* hydroxylated α-Al2O3(0001) (15.3 bridging OH nm⁻²), reaction O-H* + (O)2WF4* → (O)3WF3* + HF (later ligand exchange; following O-H* + WF6 → O-WF5* + HF and then O-H* + O-WF5* → (O)2WF4* + HF; the grafted W is bonded to two O and one OH of the surface), A_cell = 1.37 nm²: RPBE//r2SCAN+rVV10 (remark: r2SCAN+rVV10 missed its lab check on barriers) activation barrier, largest rise from a minimum to a saddle 0.62 eV, reverse activation barrier, highest minimum-to-saddle-point rise 0.45 eV, overall energy barrier including desorption (largest rise from any state to a subsequent one) 0.62 eV
* (10-10) face of AlN with one F adsorbed on each topmost Al site and one H on each topmost N site, etch step *Al + *NH2 + HBr(g) → *Al-Br + NH3(g) (HBr turning NH2 into NH3; once the site has reacted with 1 HBr), A_cell = 0.93 nm²: HSE06-D3(BJ)//r2SCAN+rVV10 (remark: not checked against measurements; a higher saddle may lie on the way; a lower path may exist; includes the relief of any strain from the step before; the reference surface relaxed to a lower form; the saddle covers only a later part of the step) energy barrier from the adsorbed reactants to the transition state 3.01 eV, transition-state energy minus the sum of the isolated reactant energies 2.56 eV
* β-Si3N4(0001) with 6.0 × 10¹⁴ NH2/cm² and 6.0 × 10¹⁴ NH/cm², etch step (*N)2(*NH)HfF + HF(g) → (*N)2HfF2···*NH2 (HF adding across the Hf-N back bond (to *NH); Hf in place of the reacting Si atom; the site also has a dative bond to *NH), A_cell = 1.50 nm²: r2SCAN+rVV10 (remark: this method missed its lab check on barriers) energy barrier from the adsorbed reactants to the transition state 0.66 eV, transition-state energy minus the sum of the isolated reactant energies -0.16 eV, Ea (reverse) 1.58 eV, overall energy barrier (largest rise from any state to a later one) 0.66 eV
* Ge(111) with a single hydrogen atom chemisorbed on each first-layer germanium atom, etch step (*Ge)3Ge(OCH3) + H2O(g) → (*Ge)2Ge(OCH3)(OH) + *GeH (H2O breaking the Ge-Ge back bond), A_cell = 1.25 nm²: HSE06-D3(BJ)//r2SCAN+rVV10 (remark: r2SCAN+rVV10 missed its lab check on barriers) energy barrier from the adsorbed reactants to the transition state 2.29 eV, transition-state energy minus the sum of the isolated reactant energies 1.95 eV, Ea (reverse) 1.04 eV
* SiO2(101) surface (α-cristobalite) bearing 4.9 OH/nm² as single silanols, reaction O-WCl4* + BEt3 → O-WEtCl3* + BEt2Cl (ligand swap with a co-reactant; following O-H* + WCl5 → O-WCl4* + HCl; the grafted W is bonded to one O and one OH of the surface), in-plane supercell area 1.63 nm²: r2SCAN+rVV10 (remark: not checked against measurements; the reference surface relaxed to a lower form) activation barrier from the adsorbed state 1.02 eV, ΔE‡ measured from the infinitely separated reactants 0.41 eV, Ea,rev (from adsorbed products) 0.59 eV, overall energy barrier including desorption (largest rise from any state to a later one) 1.02 eV
* 3C-SiC(001)-2×1 with the rest of the surface covered by H, reaction N2(g) → N2* (addition to dangling bonds; one N atom bonds to each site) at the two atoms of one dimer (bare Si and bare Si), in-plane supercell area 1.52 nm²: r2SCAN+rVV10 (remark: this method missed its lab check on barriers; no saddle was found) activation barrier from the adsorbed state 0.67 eV, overall energy barrier (largest rise from any state to a later one) 0.67 eV
* Si(100)-(2×1), with one H on each dimer atom, etch step I(g) → I (on its neighbour Si), with the surface's Si-Si (the named bond) parted, and Si-H formed (the first reaction of I• near the Si-Si dimer bond of (*Si)2(*SiH)SiI), 1.18 nm² cell: rev-vdW-DF2//r2SCAN+rVV10 (remark: r2SCAN+rVV10 missed its lab check on barriers; a barrierless path may exist; another bond may react more easily; semilocal DFT tends to lower or remove radicals' barriers; the etchant has already bound at the start; the saddle may be that of another motion) intrinsic activation energy (relative to the adsorbed reactant) 0.08 eV, overall barrier (largest rise from any state to a later one) 0.08 eV
* bare ZrO2(-111) in the monoclinic phase, reaction N2H4 → NHNH2* + H* (dissociative adsorption), A_cell = 1.33 nm²: HSE06-D3(BJ)//r2SCAN+rVV10 (remark: r2SCAN+rVV10 missed its lab check on barriers; a higher saddle may lie on the way) Ea (from the adsorbed state) 0.94 eV, energy of the activated complex with the isolated reactants taken as zero -0.93 eV, Ea (reverse) 0.23 eV
* amorphous HfO2 (6.7 F nm⁻²), ligand transfer F* + B(CH3)3 → CH3* + BF(CH3)2, which hands CH3 to a top Hf atom (originally bonded to 5 F and 1 O), 1.19 nm² slab cell: rev-vdW-DF2//r2SCAN+rVV10 (remark: r2SCAN+rVV10 missed its lab check on barriers; a lower path may exist; one patch of a glass that a learned potential made; the surface is metastable, as it has a lower form) intrinsic activation energy (relative to the adsorbed reactant) 0.93 eV, relative energy of the transition state, with the separated reactants as zero 0.47 eV, reverse activation barrier relative to the adsorbed products 0.15 eV, overall barrier including desorption (largest rise from any state to a later one) 1.16 eV
* amorphous Si2N2O with surface concentrations [NH2] = 1.7 nm⁻², [OH] = 3.4 nm⁻² and [NH] = 3.4 nm⁻², etch step (*N)(*O)2SiF + HF(g) + HF(g) → (*N)(*O)SiF2 + *OH + HF(g) (HF breaking the Si-O back bond, with a second HF as the proton's relay), at the reacting Si, whose initial neighbours F, O, O and N sit at 1.59, 1.62, 1.62 and 1.70 Å, with cleavage of the 1.62 Å bond, lateral cell area 1.18 nm²: r2SCAN+rVV10 (remark: this method missed its lab check on barriers; its edge-sharing tetrahedra may be unusually reactive; one patch of a glass that a learned potential made; one site of one small amorphous model; the surface is metastable, as it has a lower form) energy barrier from the adsorbed reactants to the transition state 1.08 eV, transition-state energy minus the sum of the isolated reactant energies -0.46 eV, Ea,rev (from adsorbed products) 0.71 eV
* Ru(10-10) whose terrace holds 1.1 Cl atoms per nm², etch step *RuOCl2 + *Cl → RuOCl3(g) (the Ru is an adatom, and takes Cl from the terrace), 0.92 nm² slab cell: RPBE//r2SCAN+rVV10 (remark: not checked against measurements; its electronic state is in doubt; r2SCAN+rVV10's magnetism here may be an artefact) activation energy 0.52 eV, reverse activation barrier relative to the adsorbed products -0.05 eV
* Si0.5Ge0.5(100)-(2×1), with one H on each dimer atom, etch step H(g) → H (on its neighbour Si), with the surface's Ge-Si parted (the first reaction of H• near the Ge-Si dimer bond of (*Si)2(*SiH)GeH), near the site: one Si atom starts bonded to H at 1.49, Ge at 2.38, Ge at 2.39, Ge at 2.44 Å, 1.22 nm² cell: r2SCAN+rVV10 (remark: this method missed its lab check on barriers; another bond may react more easily; no saddle was found; one random arrangement of the alloy; semilocal DFT tends to lower or remove radicals' barriers) ETS − EIS 0.00 eV
* Pt(111) clean surface, reaction AlCl3 → AlCl2* + Cl* (dissociative adsorption), in-plane supercell area 1.07 nm²: RPBE//r2SCAN+rVV10 (remark: r2SCAN+rVV10 missed its lab check on barriers; its electronic state is in doubt) activation barrier from the adsorbed state 0.39 eV, ΔE‡ measured from the infinitely separated reactants -0.14 eV, energy barrier of the reverse step 0.04 eV
* zb-ZnS(110), bare, etch step CH3F(g) → CH3 (on 1 S) + F (on 1 Zn) (CH3F breaking its C-F bond), 1.22 nm² slab cell: rev-vdW-DF2//r2SCAN+rVV10 (remark: not checked against measurements) intrinsic activation energy (relative to the adsorbed reactant) 1.06 eV, relative energy of the transition state, with the separated reactants as zero 0.69 eV, Eb,rev 1.04 eV, overall barrier (largest rise from any state to a later one) 1.06 eV
* adsorbate-free InAs(110), etch step (*As)2(*AsH)InF → the surface without it + InF(g) (InF leaving; once the site has reacted with 1 HF), 1.57 nm² slab cell: rev-vdW-DF2//r2SCAN+rVV10 (remark: not checked against measurements; it's only for a move to another site; the saddle may be that of another motion) activation energy 1.71 eV, reverse activation barrier relative to the adsorbed products 0.70 eV, overall barrier including desorption (largest rise from any state to a later one) 1.75 eV
* GaAs(110) fully covered by OH on the top Ga sites and H on the top As sites, one per site, reaction O-H* + InMe3 → O-InMe2* + CH4 (first ligand exchange), in-plane supercell area 1.35 nm²: HSE06-D3(BJ)//r2SCAN+rVV10 (remark: r2SCAN+rVV10 missed its lab check on barriers) activation barrier from the adsorbed state 0.80 eV, ΔE‡ measured from the infinitely separated reactants -0.33 eV, Ea,rev (from adsorbed products) 1.55 eV